Calculated properties

With PBE, we obtain for the (010) CdHgZnS₃ surface (Cm) (4.1 Å slab) an average nearest-neighbor distance ⟨dNN⟩ of 2.351 angstrom, a height difference between the highest and lowest nuclei in the film of 2.420 angstrom and a shortest interatomic distance of 2.268 angstrom. With PBEsol, we obtain for the (010) HgPb₂Sn surface (Cm) (6.8 Å slab) an average nearest-neighbor distance ⟨dNN⟩ of 3.013 angstrom, a height difference between the highest and lowest nuclei in the film of 4.686 angstrom and a shortest interatomic distance of 2.894 angstrom.